Simulation summary

Crystal & Space group & Case & Functional & Result & measured \\
\hline
ScTe & P63/mmc, hexagonal & ε_biax = +2% in the (0001) plane & GAM & DOS within ~0.2 eV of EF 0.635 states/eV per atom; energy difference ΔE with respect to the unstrained lattice 0.486 meV per atom; average in-plane stress (tensile positive) 0.444 GPa & - \\
A15 Ta & - & - & DFT (PBEsol) & DOS within ~0.2 eV of EF 0.992 states/eV per atom; Voigt–Reuss–Hill shear modulus 59.79 GPa; Hill Young's modulus EH 163.6 GPa; elastic stiffness c11 301.0 GPa; elastic stiffness c12 159.8 GPa; elastic stiffness c44 53.49 GPa & Ta (Im-3m): shear modulus 70 GPa, Young's modulus 186 GPa (bulk) \\
Pt3Sc4Zn & P4/mmm, tetragonal & ε_biax = +0.8% in the (001) plane & SG4 & DOS within ~0.2 eV of EF 0.553 states/eV per atom; average in-plane stress (tensile positive) 1.440 GPa & - \\
GdPd2Si2 & I4/mmm & - & optPBE-vdW & DOS within ~0.2 eV of EF 0.574 states/eV per atom; spin polarisation in the vicinity of the Fermi level -15.71 %; largest atomic spin magnetic moment 6.769 μB & - \\